compound & symmetry & system & functional & remark & result \\
\hline
reaction Al(EtCp)Cl* → AlCl* + (EtCp)* on Al/Ru-terminated RuAl(110) & - & - & r2SCAN+rVV10//rev-vdW-DF2 & the same calculation in rev-vdW-DF2 missed its lab check; an adsorbate's ring lies on the surface, and has nearly left its metal; the slab's lower magnetic state isn't used & energy barrier for the surface reaction from the adsorbed initial state 0.11 eV \\
HfO$_2$ (polar orthorhombic Pca2₁) doped with La on 6.25% of the cation sublattice and charge-balanced by vacancies on 1.56% of O sites & - & (111)-oriented film at +1% epitaxial strain, biaxial, one Hf$_{30}$La$_2$O$_{63}$ special quasirandom structure, uniform switching through the Pbcm phase, oxygen ions passing through the cation planes & PBEsol & the same calculation in r2SCAN+rVV10 missed its lab check; real films switch at far lower fields & forward intrinsic coercive field (maximum-slope estimate from the switching path) 19.0 MV/cm; backward intrinsic coercive field (maximum-slope estimate from the switching path) 18.0 MV/cm \\
HfZrO$_4$ & #2 & Cr interstitial, alloy with ordered site occupancies & DD-RSH-CAM & a lower state may be missing; a further charge may be stable; this method missed its lab check & maximum stable charge state 4 e \\
wurtzite AlN with Ga on 4.17% of the cation sites and La on 4.17% of the cation sites & - & stress-free, one quasi-random Al44Ga2La2N48 cell, uniform polarization reversal through the layered hexagonal structure & r2SCAN & the same calculation in r2SCAN+rVV10 missed its lab check; real films switch at far lower fields & forward intrinsic coercive field (maximum-slope estimate from the switching path) 34.3 MV/cm; backward intrinsic coercive field (maximum-slope estimate from the switching path) 34.5 MV/cm \\